Simulation summary

Q: What does GGA-PBEsol give for a (11-20)-oriented film of CTa2 (thickness ≈ 8 Å, Cr substituted for the outermost Ta)?
A: The net moment is 0.40 μB per atom.

Q: What does HSEsol give for a (10-10)-oriented film of GdLa2O3 (gadolinium lanthanum oxide) (roughly 9 angstroms thick, using the ordered phase's crystallographic axes, outermost lanthanum atoms replaced by lutetium)?
A: The net moment is 1.20 μB per atom.